With GGA-PBEsol, we obtain for CaMgAu (space group I4/mmm) a V/N of 23.4 A^3/atom.